DFT results

According to PBEsol, Al3N8Sc5 [R-3m, No. 166] (-4.5% axial strain in the [1-100] direction) has a strain energy per atom of 28.09 meV/atom and a σ_uniaxial (tensile > 0) of -20.03 GPa. According to SevenNet-0+D3(BJ) (machine-learned potential), alpha-silicon nitride (+2.4% biaxial strain parallel to (0001), zero out-of-plane strain) has a strain energy per atom of 20.06 meV/atom and an average in-plane stress (tensile positive) of 12.18 GPa. According to PBE+D3(BJ), Ga2SeTe [P3m1, No. 156] (+1.6% strain along the [11-20] axis, no transverse cell relaxation) has a strain energy per atom of 1.458 meV/atom and a σ_uniaxial (tensile > 0) of 1.194 GPa. At the PBEsol level, hafnium silicate [P2, No. 3] (-1.5% axial strain in the [010] direction) shows a strain energy per atom of 0.763 meV/atom and a σ_uniaxial (tensile > 0) of -0.810 GPa. According to PET-OMat-S (machine-learned potential), C2VWZr [R3m, No. 160] (ε_biax = -1.2% in the (0001) plane) has a strain energy per atom of 4.605 meV/atom and an average in-plane stress (tensile positive) of -4.847 GPa. According to PET-OMAD-S (machine-learned potential), MgO2Zn [I41/amd, No. 141] (-0.5% axial strain in the [100] direction) has a strain energy per atom of 0.140 meV/atom and a σ_uniaxial (tensile > 0) of -0.972 GPa. According to PBEsol, Sc2GaAlO6 [Cm] (+1.5% uniaxial strain along [100], other dimensions held) has a strain energy per atom of 1.345 meV/atom and a σ_uniaxial (tensile > 0) of 3.089 GPa. According to optB88-vdW, Hf3N5Zr2 [C2/m, No. 12] (-2.4% strain along the [001] axis, no transverse cell relaxation) (remark: doubtful: it includes the strain energy of another functional's geometry) has a strain energy per atom of 17.26 meV/atom. At the PET-MAD-S 1.6 (machine-learned potential) level, NbO5Ta [P2/m, No. 10] (ε_biax = -2.4% in the (001) plane) shows a strain energy per atom of 3.708 meV/atom and an average in-plane stress (tensile positive) of -1.423 GPa. At the r2SCAN level, β-quartz silica (ε_biax = +1% in the (11-20) plane) shows a strain energy per atom of 1.705 meV/atom and an average in-plane stress (tensile positive) of 2.229 GPa. According to PET-OMat-S (machine-learned potential), Co3Cu2 [P3m1, No. 156] (+2% biaxial strain parallel to (0001), zero out-of-plane strain) has a strain energy per atom of 10.96 meV/atom and an average in-plane stress (tensile positive) of 7.524 GPa. At the PBE level, NbO8ScSr4 [C2/m, No. 12] (+0.5% axial strain in the [010] direction) shows a strain energy per atom of 0.211 meV/atom and a σ_uniaxial (tensile > 0) of 1.002 GPa. At the PET-MAD-S 1.6 (machine-learned potential) level, GeMg4Si [R-3m, No. 166] (+1.6% biaxial strain parallel to (0001), zero out-of-plane strain) shows a strain energy per atom of 4.761 meV/atom and an average in-plane stress (tensile positive) of 2.130 GPa. At the r2SCAN level, tausonite (strontium titanate) (-1.5% axial strain in the [111] direction) shows a strain energy per atom of 2.722 meV/atom and a σ_uniaxial (tensile > 0) of -4.643 GPa. According to EAM (force field), W3Mo2 [Fmmm] (-3.6% biaxial strain in the (100) plane, other dimensions held) has a strain energy per atom of 94.42 meV/atom and an average in-plane stress (tensile positive) of -28.11 GPa. At the GFN1-xTB (tight binding) level, AlAs3Ga2 [Imm2, No. 44] (+1% axial strain in the [010] direction) shows a strain energy per atom of 0.553 meV/atom and a σ_uniaxial (tensile > 0) of 0.746 GPa. According to SevenNet-0 (machine-learned potential), Hg2Mg3S4Se [R3m] (+2% biaxial strain in the (0001) plane) has a strain energy per atom of 4.509 meV/atom and an average in-plane stress (tensile positive) of 1.387 GPa. At the PBE level, beta-tin monosulfide [Cmcm, No. 63] (ε_biax = -1.5% in the (100) plane) shows a strain energy per atom of 2.381 meV/atom and an average in-plane stress (tensile positive) of -0.868 GPa. At the EAM (force field) level, AlCu [P-6m2, No. 187] (+2% strain along the [1-100] axis, no transverse cell relaxation) shows a strain energy per atom of 3.412 meV/atom and a σ_uniaxial (tensile > 0) of 4.024 GPa. According to SevenNet-0 (machine-learned potential), Al3CoIr2 [C2/m, No. 12] (+2.4% axial strain in the [010] direction) has a strain energy per atom of 1.922 meV/atom and a σ_uniaxial (tensile > 0) of 2.159 GPa. According to PBE, BaO6SrZr2 [Imm2, No. 44] (+2.4% axial strain in the [001] direction) has a strain energy per atom of 5.754 meV/atom and a σ_uniaxial (tensile > 0) of 5.337 GPa. At the r2SCAN level, rocksalt tin monophosphide (-4.5% axial strain in the [001] direction) (remark: doubtful) shows a strain energy per atom of 27.04 meV/atom. At the MACE-MPA-0 (machine-learned potential) level, an atomically thin sheet of CoFeO4 (both in-plane lattice constants changed by +1%) shows a strain energy per atom of 1.700 meV/atom and an avg. in-plane σ2D (tension > 0) of 1.095 N/m. According to PBE, akimotoite (magnesium metasilicate) [R-3, No. 148] (ε_biax = -2% in the (0001) plane) has a strain energy per atom of 12.71 meV/atom and an average in-plane stress (tensile positive) of -11.19 GPa.